Task: estimate the PET-OMat-S+D3(BJ) (machine-learned potential) result for AgHS in #39 ((100)-plane biaxial strain: +1.5%) (remark: without LO-TO splitting).
Answer: top zone-centre optical mode 2385 cm⁻¹

Task: estimate the PET-MAD-S 1.6 (machine-learned potential) result for Rh2PdSb in #139 (remark: without LO-TO splitting).
Answer: top zone-centre optical mode 211 cm⁻¹

Q: What does DFT-r2SCAN give for Be4SO3 in Amm2 (+1% biaxial strain in the (001) plane) (remark: without LO-TO splitting)?
A: The top zone-centre optical mode is 903 cm⁻¹.

Q: What does CAM-B3LYP give for Cs2SrMgBr6 in #225 (remark: without LO-TO splitting)?
A: The top zone-centre optical mode is 207 cm⁻¹.

Q: What does MACE-MPA-0 (machine-learned potential) give for Sc2HfMn in P4/mmm (remark: without LO-TO splitting)?
A: The top zone-centre optical mode is 170 cm⁻¹.

Q: What does DFT-PBEsol give for wurtzite magnesium selenide ((10-10)-plane biaxial strain: -3%) (remark: without LO-TO splitting)?
A: The top zone-centre optical mode is 294 cm⁻¹.

Task: estimate the SevenNet-0 (machine-learned potential) result for Ba2TiTaO6 in #225 (remark: without LO-TO splitting).
Answer: top zone-centre optical mode 641 cm⁻¹

Q: What does DFT-r2SCAN give for RbCO3 in #167 (with the lattice vectors of CsCO3) (remark: without LO-TO splitting)?
A: The top zone-centre optical mode is 1426 cm⁻¹.

Task: estimate the PET-MAD-S 1.6 (machine-learned potential) result for MgCdZnO3 in #44 (remark: without LO-TO splitting).
Answer: top zone-centre optical mode 565 cm⁻¹

Task: estimate the DFT-PBEsol result for Ru3Cu in Pmmm (remark: without LO-TO splitting).
Answer: top zone-centre optical mode 245 cm⁻¹

Task: estimate the PET-OMat-S (machine-learned potential) result for NiMoO3 in #148 ((0001)-plane biaxial strain: +2%) (remark: doubtful: it relaxed to a cell whose proportions differ from the given one's by over 8%; without LO-TO splitting).
Answer: top zone-centre optical mode 593 cm⁻¹

Task: estimate the DFT-HSE06 result for AlB2-type niobium diboride ((10-10)-plane biaxial strain: -1.6%) (remark: without LO-TO splitting).
Answer: top zone-centre optical mode 850 cm⁻¹